Simulation summary

At the GGA-PBEsol level, RuCo2Cu [P4/mmm] shows a density of states N(E) averaged over approximately EF ± 0.4 eV of 1.216 states/eV per atom, a spin polarization near the Fermi level of -29.78 % and a largest atomic spin magnetic moment of 1.691 μ_B.

At the HSE level, Zr3CuP [Cmcm] shows a density of states N(E) averaged over approximately EF ± 0.4 eV of 0.602 states/eV per atom.

At the SG4 level, a neutral scandium antisite on the aluminum site (Sc_Al) in ScZnGaAl [Pmmm] (32-site supercell) shows a density of states N(E) averaged over approximately EF ± 0.4 eV of 0.390 states/eV per atom.

At the GGA-PBEsol level, neutral interstitial boron (B_i) in Co7Al [Fm-3m] (32-site supercell) shows a density of states N(E) averaged over approximately EF ± 0.4 eV of 1.324 states/eV per atom, a spin polarization near the Fermi level of -41.95 % and a largest atomic spin magnetic moment of 1.444 μ_B.

According to r²SCAN, Pd2AuCu9 [P4/mmm] has a density of states N(E) averaged over approximately EF ± 0.4 eV of 0.281 states/eV per atom.

At the SCAN level, W2B [I4/mcm] shows a density of states N(E) averaged over approximately EF ± 0.4 eV of 0.500 states/eV per atom.

According to SOGGA, Co6AlSi [P4/mmm] has a density of states N(E) averaged over approximately EF ± 0.4 eV of 1.253 states/eV per atom, a spin polarization near the Fermi level of -51.37 % and a largest atomic spin magnetic moment of 1.520 μ_B.

According to r2SCAN+D3(BJ), a neutral Ta vacancy (site 1 of 2) in Ta2Sn3SSe9 [P3m1] (45-atom cell) has a density of states N(E) averaged over approximately EF ± 0.4 eV of 0.272 states/eV per atom.

According to r²SCAN, Rh5Te8 [P-3m1] has a density of states N(E) averaged over approximately EF ± 0.4 eV of 0.535 states/eV per atom.

At the HISS level, Al substituting for Mg in MgIn7 [Fm-3m] (1 in 4) (remark: doubtful) shows a density of states N(E) averaged over approximately EF ± 0.4 eV of 0.467 states/eV per atom.

According to HSE12s, a neutral hafnium antisite on the aluminum site (Hf_Al) (site 2 of 2) in Hf2ZrRhAu2Al3 [Amm2] (36-site supercell) has a density of states N(E) averaged over approximately EF ± 0.4 eV of 0.376 states/eV per atom.

According to OFR2, a neutral H interstitial in La2Cr2C3 [C2/m] (28-atom cell) has a density of states N(E) averaged over approximately EF ± 0.4 eV of 0.683 states/eV per atom.